At the r2SCAN+rVV10//rev-vdW-DF2 level, the reaction Sc(CH3CH(CH2)CH3)I2* → Sc(CH3C(CH2)CH3)I2* + H* on Al/Sc-terminated Al3Sc(111) (remark: the same calculation in rev-vdW-DF2 missed its lab check; the barrier may be too low, as DFT didn't follow the whole path) shows an energy barrier for the surface reaction from the adsorbed initial state of 0.68 eV.